First-principles data

A defect pair of F at the O position and Hf at the Si position (F<sub>O</sub>–Hf<sub>Si</sub>) in α-quartz SiO<sub>2</sub> (ground-state configuration in each charge state) was studied in hybrid DFT (HSE06) (remark: not checked against measurements), where its relaxation volume (charge +1, Fermi level at the valence band top) equals 7.7 Å³, its relaxation volume (charge +1, Fermi level at the conduction band bottom) equals 24.5 Å³, its slope of the formation energy with tensile biaxial strain in the (001) plane (charge +1, Fermi level at the valence band top) equals -28 meV/%, its slope of the formation energy with tensile strain under uniaxial stress along [100] (charge +1, Fermi level at the valence band top, minimum over orientations) equals -54 meV/% and its slope of the formation energy with tensile strain under uniaxial stress along [100] (charge +1, Fermi level at the valence band top, maximum over orientations) equals 37 meV/%. An interstitial Ta atom (Ta<sub>i</sub>) in theta-Al<sub>2</sub>O<sub>3</sub> (at the global minimum of its migration energy profile) was studied in DD-r2SCAN (remark: a rival form or path lies close; not checked against measurements), where its relaxation volume (charge +2, Fermi level at the valence band top) equals 22.8 Å³ and its relaxation volume (charge +2, Fermi level at the conduction band bottom) equals 37.3 Å³. Within hybrid DFT (HSE06), a defect pair of Si at the Hf position and Sn at the Hf position (Si<sub>Hf</sub>–Sn<sub>Hf</sub>) in baddeleyite-type HfO<sub>2</sub> (ground-state configuration in each charge state) (remark: not checked against measurements) is found to have a relaxation volume (charge +1, Fermi level at the valence band top) of 3.8 Å³ and a relaxation volume (charge +1, Fermi level at the conduction band bottom) of 3.8 Å³. La on Zr's site next to Nb on Zr's site in monoclinic ZrO2 in P21/c (in its lowest form at each charge) was studied in DD-r2SCAN (remark: not checked against measurements), where its relaxation volume (charge 0) equals 9.3 Å³, its slope of the formation energy with tensile biaxial strain in the (001) plane (charge 0) equals -158 meV/% and its slope of the formation energy with tensile strain under uniaxial stress along [100] (charge 0) equals -47 meV/%. Within DD-r2SCAN, a defect pair of Y at the Al position and Zn at the Al position (Y<sub>Al</sub>–Zn<sub>Al</sub>) in AlN (ground-state configuration in each charge state) (remark: not checked against measurements) is found to have a relaxation volume (charge 0) of 15.5 Å³, a slope of the formation energy with tensile biaxial strain in the (001) plane (charge 0) of -421 meV/%, a slope of the formation energy with tensile strain under uniaxial stress along [100] (charge 0, minimum over orientations) of -154 meV/% and a slope of the formation energy with tensile strain under uniaxial stress along [100] (charge 0, maximum over orientations) of -142 meV/%.